{"compound": "RhTeI", "space_group": "P3m1", "method": "r²SCAN+rVV10", "magnetic moment [Bohr magnetons per atom]": 0.00}
{"compound": "Ni7O8", "space_group": "Fm-3m", "system": "u: 7.0, double counting: following, kelvin: 1200", "method": "PBEsol+DMFT at 1200 K with U = 7 eV and no U on the anions, paramagnetic", "paramagnetic DMFT band gap [eV]": 0.0, "largest screened local moment along one axis from paramagnetic DMFT [Bohr magnetons]": 1.7, "max. local √⟨m_z²⟩ (DMFT) [Bohr magnetons]": 1.82}
{"compound": "CsK4F5", "space_group": "I4/mmm", "method": "DFT-r2SCAN", "magnetic moment [Bohr magnetons per atom]": 0.00}
{"compound": "manganic fluoride", "space_group": "C2/m", "method": "PBE+U", "magnetic moment [Bohr magnetons per atom]": 0.00}
{"compound": "BaAcTeF3", "space_group": "P4/nmm", "method": "DFT-HSE06", "computed band gap Eg [eV]": 1.90}
{"compound": "MnFeP2", "space_group": "Pmc2_1", "method": "DFT-r2SCAN", "computed band gap Eg [eV]": 0.00}
{"compound": "mercuric molybdate", "space_group": "C2/c", "method": "DFT-HSE06", "computed band gap Eg [eV]": 3.44}
{"compound": "Li5AgS3", "space_group": "Imm2", "method": "r²SCANh", "magnetic moment [Bohr magnetons per atom]": 0.00}
{"compound": "Rb2CuFeF6", "space_group": "Fm-3m", "method": "DFT-r2SCAN", "volumetric mass density [g cm⁻³]": 4.67, "energy relative to the most stable decomposition products [meV/atom]": 44, "cohesive energy (E_coh) [eV atom⁻¹]": 4.09}
{"compound": "BaPtO3", "space_group": "P63/mmc", "method": "DFT-HSE06", "average volume per atom [Å3/atom]": 15.3}
{"compound": "RhTl", "space_group": "P63/mmc", "method": "DFT-r2SCAN", "formation energy [eV atom⁻¹]": 0.19}
{"compound": "CdI2-type manganese diiodide", "method": "DFT-HSE06", "HSE06 band gap reduction on ferromagnetic spin alignment [eV]": 0.52, "HSE06 band gap in the ferromagnetic state [eV]": 3.10}
{"compound": "NaNbSe2", "space_group": "P6_3/mmc", "method": "HSE06+D3", "formation energy [eV atom⁻¹]": -1.23}
{"compound": "C3H4N2I", "space_group": "P-1", "method": "r²SCAN+D4", "average volume per atom [Å3/atom]": 13.7}
{"compound": "Rb2MnPdCl6", "space_group": "P4/mmm", "method": "r²SCAN+U", "maximum local moment m_max [Bohr magnetons]": 4.37, "saturation magnetization [T]": 0.00, "energy gain of the FM state over the most stable alternative spin configuration [meV per magnetic atom]": -62}
{"compound": "PaVF6", "space_group": "Fm-3m", "method": "r²SCAN+U", "average volume per atom [Å3/atom]": 19.5}